Simulation summary

formula & symmetry & case & method & remark & result & observed \\
\hline
Au1 Cs1 & Pm-3m & - & LDA & - & birefringence (extraordinary less ordinary index) 0.000 & - \\
Co2 Ge1 Pd2 Si3 & Pm & - & MACE-MPA-0 (machine-learned potential) & - & volume 13.5 Å³ per atom & - \\
Cd2 Hg1 S4 Zn1 & P3m1 & P3m1 ordered phase, 10% dissimilar pairs & PET-OMat-S (machine-learned potential) & - & energy relative to the P3m1 order with 40% unlike pairs -0.679 meV/atom & - \\
La2CoTi3O10 & I-4m2 & - & PBE+U & - & lattice constant a 3.840 Å; lattice constant c 27.46 Å & - \\
Be1 Si1 Zr1 & P63/mmc & under biaxial strain of -2% in the (11-20) plane & PET-MAD-S 1.6 (machine-learned potential) & without LO-TO splitting & highest zone-center phonon frequency 724 cm⁻¹ & - \\
rutile SnO2 & P42/mnm & under biaxial strain of +1.2% in the (110) plane & HSE06@PBE & - & calculated smallest direct gap 2.097 eV & SnO2 (P42/mnm): band gap 3.5 eV (n-type electrode) \\
C1 N1 Ru1 Ti1 & R3m & - & revTPSS & - & density of states within about 0.2 eV of the Fermi level 0.711 states/eV per atom; mean Fermi velocity 2.237 10⁵ m/s & - \\
Mg4 Se1 Te3 & P3m1 & under biaxial strain of +1% in the (0001) plane & SevenNet-l3i5 (machine-learned potential) & - & energy relative to the unstrained cell 1.230 meV/atom; mean in-plane stress, positive in tension 0.597 GPa & - \\
Hg4 In1 Sr2 Tl1 & R-3m & - & MACE-MPA-0 (machine-learned potential) & without LO-TO splitting & highest zone-center phonon frequency 101 cm⁻¹ & - \\
Ga3 Os1 & P42/mnm & - & r²SCAN & - & hole mass (harmonic mean over directions) 0.392 m_e & - \\
Br1 Cs3 I2 & P4/mmm & - & HSE & - & calculated band gap 4.99 eV & - \\
In4 Pb1 Te7 & P-3m1 & - & PBE+D3 & - & density of states within about 0.4 eV of the Fermi level 0.333 states/eV per atom & - \\